{"formula": "(001)-oriented polar orthorhombic Hf0.5Zr0.5O2 film (space group Pca2_1) between two short-circuited RuAl(110) electrodes", "case": "8 cation planes thick, ordered alloy, CsCl-type RuAl strained to fit the film, abrupt single-domain model, polarization counted from cubic fluorite, with 1/2 O added for each outermost cation at its top interface, polarized away from the top interface, at the interface that the polarization points away from", "xc": "r2SCAN+rVV10", "remark": "not checked against measurements", "surface density of contacts between the film's O and the electrode's Al [per nm²]": 15.1, "shortest contact distance between film O and electrode Al atoms [Å]": 1.81, "average O(film)–Al(electrode) contact distance [Å]": 1.91, "surface density of contacts between the film's O and the electrode's Ru [per nm²]": 16.4, "shortest contact distance between film O and electrode Ru atoms [Å]": 2.05, "average O(film)–Ru(electrode) contact distance [Å]": 2.23}